Simulation summary

CH₂OH* → CH₂* + OH* on Si-terminated tetragonal MoSi₂(112); r2SCAN+rVV10//rev-vdW-DF2 (remark: the same calculation in rev-vdW-DF2 missed its lab check); activation barrier from the adsorbed reactant 0.91 eV
reaction MoH2(cyclo[CCHCHCHCH])(Cp)* → MoH2(Cp)* + cyclo[CCHCHCHCH]* on Mo(111); rev-vdW-DF2 (remark: this method missed its lab check); activation barrier from the adsorbed reactant 0.50 eV
the reaction CH3F* → CH3* + F* on Si-terminated tetragonal WSi2(112); RPBE//rev-vdW-DF2; activation barrier from the adsorbed reactant 0.59 eV; energy of the transition state relative to the gas-phase reactant 0.65 eV
CH₃CH₂CH₃* → CH₃CH₂CH₂* + H* on Ru/Si-terminated RuSi(110) with the CsCl structure; rev-vdW-DF2 (remark: this method missed its lab check); activation barrier from the adsorbed reactant 1.05 eV; energy of the transition state relative to the gas-phase reactant 0.68 eV
reaction Al(acac)(CH3)2* → Al(acac)(CH3)* + CH3* on Rh(211), acac: acetylacetonate; r2SCAN+rVV10//rev-vdW-DF2 (remark: the same calculation in rev-vdW-DF2 missed its lab check; an earlier saddle may be higher; the slab's lower magnetic state isn't used); activation barrier from the adsorbed reactant 0.02 eV; energy of the transition state relative to the gas-phase reactant -2.82 eV
dissociation step *C₂H₅ → *CH₃ + *CH₂ on the (111) facet of NiSi terminated by both Ni and Si; RPBE//rev-vdW-DF2; activation barrier from the adsorbed reactant 2.30 eV
dissociation of adsorbed CHOH into adsorbed HCO and H on the Al/Ni-terminated NiAl(110) surface; rev-vdW-DF2 (remark: this method missed its lab check); activation barrier from the adsorbed reactant 0.60 eV
loss of one O atom from adsorbed RuO₃ to the Ru(0001) surface, leaving RuO₂* and O*, at a CO precoverage of 7.9 per nm², 1.02 nm² cell; RPBE//rev-vdW-DF2 (remark: the top lies below the separated reactants or products); activation barrier from the adsorbed reactant -0.24 eV; reverse activation barrier from the separately adsorbed products 0.29 eV; energy of the transition state less that on the clean surface, both relative to the gas 1.43 eV
Al(N(CH₃)₂)3I* → Al(N(CH₃)₂)3* + I* on the Al/Sc-terminated Al₃Sc(111) surface; RPBE//rev-vdW-DF2; activation barrier from the adsorbed reactant 0.10 eV
dissociation of adsorbed N(CH₃)₂ into adsorbed CH₃NCH₂ and H on Ir(111); rev-vdW-DF2 (remark: this method missed its lab check); activation barrier from the adsorbed reactant 0.39 eV
CH₂C(a) → CH₂(a) + C(a), CoAl(110), Al/Co termination; RPBE//rev-vdW-DF2; activation barrier from the adsorbed reactant 2.10 eV
AlH(CH₃)I* dissociation to AlHI* + CH₃* on Al₃Ta(110)-Al; r2SCAN+rVV10//rev-vdW-DF2 (remark: the same calculation in rev-vdW-DF2 missed its lab check; the saddle has no imaginary mode on a rigid slab); activation barrier from the adsorbed reactant 0.86 eV; energy of the transition state relative to the gas-phase reactant -1.47 eV